We ran r²SCAN on an In atom (bonded to 5 O and 1 H; to 6 O without the defect; 2.04 Å from the defect) at an O vacancy holding two H (charge 0; as two H on metals; the missing O was bonded to 2 In, 1 Ga and 1 Zn; nearest metals In at 2.1 Å, In at 2.1 Å, Ga at 2.3 Å, Zn at 2.8 Å and Ga at 3.3 Å) in amorphous phase of In-Ga-Zn-O with 3:1:2 cation stoichiometry (remark: such values missed their lab check, which had only other elements; a learned potential made the glass; includes a lasting rearrangement of the glass; the sign means little, as η is near 1) and found that its ¹¹⁵In quadrupolar coupling constant C_Q is 160 MHz and its EFG asymmetry parameter η is 0.92. We ran LAK on r2SCAN geometries on an In atom (bonded to 5 O; 2.14 Å from the defect) at an O vacancy (charge +2; the missing O was bonded to 3 In; nearest metals In at 1.9 Å, In at 2.1 Å, In at 2.6 Å, Zn at 2.9 Å and Zn at 3.3 Å) in amorphous In-Zn oxide (In:Zn = 1:1) (remark: such values missed their lab check, which had only other elements; a learned potential made the glass) and found that its ¹¹⁵In quadrupolar coupling constant C_Q is -161 MHz.